First-principles data

According to r2SCAN meta-GGA, CdZn₂Te₃ (Cmc2₁) has a calculated minimum direct energy gap of 1.499 eV.